Computed values

Q: What does r2SCAN give for the iron indium oxide Fe5InO9 (P321)?
A: The maximum local magnetic moment is 3.77 μ_B, the saturation magnetic polarisation J_s is 0.00 T and the energy change from FM to the most stable non-FM ordering is -325 meV per magnetic atom.

Q: What does r2SCAN give for LuCoRuSn (F-43m)?
A: The maximum local magnetic moment is 1.18 μ_B, the saturation magnetic polarisation J_s is 0.00 T, the Fermi-level spin polarization magnitude is 0.0 % and the energy change from FM to the most stable non-FM ordering is -53 meV per magnetic atom.